Simulation summary

According to hybrid DFT (HSE06), interstitial Cr in MgZn7Se8 (F-43m) (an ordered alloy) (remark: a lower state may be missing; this method missed its lab check on levels) has a zero-phonon energy for electron capture at a centre of charge +2 of 1.57 eV, a relaxation energy for electron capture in charge state +2 of 0.52 eV, an emission peak energy for radiative electron capture in charge state +2 of 1.05 eV and a luminescence band width at 300 K for capture of an electron by the defect with charge +2 of 0.40 eV.
At the r²SCAN with HSE06 band edges level, a Rh_Zr center in ordered Hf₀.₅Zr₀.₅O₂ (P1̄, #2) (ordered alloy) shows a zero-phonon energy for electron capture at a centre of charge 0 of 3.39 eV, a relaxation energy for electron capture in charge state 0 of 0.76 eV, a ⟨ħω⟩ (e⁻ capture, initial q = 0) of 66 meV, a lower bound on the HR factor for electron capture at charge 0 of 11.5, a classical electron capture barrier for charge state 0 of 2.30 eV and a luminescence band width at 300 K for capture of an electron by the defect with charge 0 of 0.57 eV.